1. trirutile VTa2O6, point defect Se_{O} (site 2 of 2), 1/24 substitution: r²SCAN (remark: not the ground state) energy of substitution 6.2 eV
2. Ti8SiC3 (space group R-3m), Ta substituting for Ti (3-fold site), 1 in 16: r²SCAN+SOC energy of substitution 0.4 eV